Compound & Method & Volume [Å³/atom] \\
\hline
beta″-MgAl$_3$ & DFT-r2SCAN & 17.2 \\